trigonal Na6 O1 Te2(10-10) in P-3m1, film thickness 5.9 Å by MACE-MPA-0 (machine-learned potential) → surface energy 0.38 J/m²
La3Al3TlSn2 in Cm by SevenNet-0 (machine-learned potential) → shear modulus (Hill average) 13.64 GPa, Young's modulus (Hill average) 37.60 GPa, highest zone-centre vibration of the computed cell 353.2 cm⁻¹, Poisson's ratio (Hill average) 0.378, longitudinal speed of sound in a polycrystal 3.323 km/s, transverse speed of sound in a polycrystal 1.471 km/s